First-principles data

crystal & symmetry & case & theory & result \\
\hline
La6SbBi5 & C2/m & -1.5% uniaxial strain along [100] & DFT (r2SCAN) & maximum distance from Sb to its first-shell neighbors 3.296 angstrom; average strain perpendicular to the loading direction 0.457 % \\
NiAl2B2 & P4/mbm & - & hybrid DFT (HSE06) & calculated band gap 0.0 eV \\
Ni5GaP & P4/mmm & +2% biaxial strain in the (100) plane & DFT (r2SCAN) & volume per atom 11 Å^3/atom \\
ScFe5 & P6/mmm & +3% shear strain between [1-100] and [11-20] & DFT (r2SCAN) & calculated band gap 0.0 eV \\